{"formula": "ordered Mg0.125Cd0.125Zn0.75S", "sg": "P-42m, tetragonal", "case": "Zn_S^× (next to 1 Mg and 3 Zn), 32-atom host supercell", "xc": "r²SCAN", "average outward displacement of the defect's nearest neighbors [angstrom]": 0.040, "maximum change in position of a host atom [angstrom]": 0.297}
{"formula": "Mn1 Rh2 Zr1", "sg": "Fm-3m, cubic", "case": "Va_Zr^×, 32-atom host supercell", "xc": "r²SCAN", "average outward displacement of the defect's nearest neighbors [angstrom]": -0.018, "maximum change in position of a host atom [angstrom]": 0.074}
{"formula": "B3 W2", "sg": "Imm2, orthorhombic", "case": "Va_W^× (10-fold site), 25-atom host supercell", "xc": "r²SCAN", "average outward displacement of the defect's nearest neighbors [angstrom]": -0.055, "maximum change in position of a host atom [angstrom]": 0.088}
{"formula": "ordered In0.25Ga0.5Al0.25Se", "sg": "P3m1, trigonal", "case": "Al_Se^× (site 3 of 8), 48-atom host supercell", "xc": "r²SCAN+D3(BJ)", "average outward displacement of the defect's nearest neighbors [angstrom]": 0.061, "maximum change in position of a host atom [angstrom]": 0.154}
{"formula": "ordered Zr0.4Ti0.6C", "sg": "R-3m, rhombohedral", "case": "Va_Zr^×, 40-atom host supercell", "xc": "r²SCAN", "average outward displacement of the defect's nearest neighbors [angstrom]": 0.074, "maximum change in position of a host atom [angstrom]": 0.083}
{"formula": "As2 Pd7 Sc1", "sg": "I4/mmm, tetragonal", "case": "Va_As^×, 30-atom host supercell", "xc": "r²SCAN", "average outward displacement of the defect's nearest neighbors [angstrom]": -0.048, "maximum change in position of a host atom [angstrom]": 0.107}
{"formula": "Au1 Ni2 Pd9", "sg": "P4/mmm, tetragonal", "case": "Pd_Au^×, 48-atom host supercell", "xc": "r²SCAN", "average outward displacement of the defect's nearest neighbors [angstrom]": -0.024, "maximum change in position of a host atom [angstrom]": 0.051}
{"formula": "Ca1 Co1 Ru1 Si2", "sg": "I-4m2, tetragonal", "case": "Va_Ca^×, 25-atom host supercell", "xc": "r²SCAN", "average outward displacement of the defect's nearest neighbors [angstrom]": -0.005, "maximum change in position of a host atom [angstrom]": 0.027}
{"formula": "Al4 Cu1 Mo1", "sg": "I4/mmm, tetragonal", "case": "Va_Cu^×, 24-atom host supercell", "xc": "r²SCAN", "average outward displacement of the defect's nearest neighbors [angstrom]": -0.025, "maximum change in position of a host atom [angstrom]": 0.045}
{"formula": "Ge1 Hf1 O8 Sn2", "sg": "Cm, monoclinic", "case": "Va_O^× (site 1 of 8), 36-atom host supercell", "xc": "HSE", "average outward displacement of the defect's nearest neighbors [angstrom]": -0.171, "maximum change in position of a host atom [angstrom]": 0.614}
{"formula": "Hf1 N4 Nb2 V1", "sg": "P3m1, trigonal", "case": "Hf_Nb^× (site 1 of 2), 32-atom host supercell", "xc": "r²SCAN", "average outward displacement of the defect's nearest neighbors [angstrom]": 0.023, "maximum change in position of a host atom [angstrom]": 0.027}
{"formula": "Cu1 Sn3 Sr3", "sg": "P-1, triclinic", "case": "Va_Sn^× (next to 3 Cu), 28-atom host supercell", "xc": "r²SCAN", "average outward displacement of the defect's nearest neighbors [angstrom]": 0.326, "maximum change in position of a host atom [angstrom]": 0.365}